DFT results

Mg4RhNi in I422, neutral O interstitial, 24-atom cell; AM05; density of states within about 0.4 eV of the Fermi level 0.435 states/eV per atom
ordered Ta0.8Nb0.2C in I4/m; DFT-PBEsol; calculated band gap 0.00 eV
ordered Ga0.5Al0.5P0.75Sb0.25 in Amm2, neutral missing P atom (v_P) (site 2 of 2), 32-atom supercell; r2SCANh (remark: doubtful); net spin moment of the cell 0.250 μB; largest spin moment on one atom 0.035 μB
CuBiS2(100) surface in Fdd2, film 3.8 angstroms in thickness; HISS; calculated smallest direct gap 2.616 eV; vs experiment: bulk CuBiS2 (Pnma): band gap = 1.65 eV